Computed values

* SrRhCu in Imma: r2SCAN V/N 18 Å3/atom
* CsNI in C2/m: r2SCAN with spin–orbit coupling valence-band spin splitting 0.00 meV, linear-in-k valence-band spin-splitting parameter 0.00 eV Å, spin splitting of the conduction band 0.00 meV, conduction-band spin-splitting constant α 0.00 eV Å
* AgZnNiF<sub>6</sub> in C2/c: HSE06 calculated bandgap 2.1 eV
* Co<sub>2</sub>Sn<sub>3</sub> in P6<sub>3</sub>/mmc: r2SCAN mean Co spin moment together with the spin it induces in its surroundings 0.86 Bohr magnetons
* Ba2CrHO3 in Immm: r2SCAN E<sub>hull</sub> 3 meV atom⁻¹, cohesive energy (E<sub>coh</sub>) 4.92 eV atom⁻¹, ρ 6.07 g/cc
* RhAl<sub>6</sub>Si<sub>2</sub> in P-62m: r2SCAN G-modulus 68.4 GPa, tensile modulus 169 GPa, Poisson's ratio (μ) 0.24, ρ 3.75 g/cc, incompressibility K 106 GPa, universal elastic anisotropy index 0.08
* BaZnMoF<sub>7</sub> in P2<sub>1</sub>/c: r2SCAN+U electron occupation of the 2p subshell per fluorine atom 5.7, occupied F 2p band center relative to the valence band maximum -4.16 eV
* TlLa<sub>2</sub>CuSe<sub>4</sub> in Cmcm: r2SCAN+rVV10 average QTAIM charge of Tl 0.63 e, average QTAIM charge of La 1.81 e, average QTAIM charge of Cu 0.34 e, average QTAIM charge of Se -1.15 e